Calculations on SrIn2GeO6 (Cmc21) with r2SCAN meta-GGA yield a magnetic moment per atom of 0.00 μB per atom.
With HSE06 hybrid DFT, we obtain for Sr2ReO4 (I4/mmm) a magnetic moment per atom of 0.00 μB per atom.
Calculations on Co2RuBe3 (C2/m) with r2SCAN meta-GGA yield a magnetic moment per atom of 0.00 μB per atom.
With r2SCAN meta-GGA, we obtain for BaIn2Se4 (Cccm) a magnetic moment per atom of 0.00 μB per atom.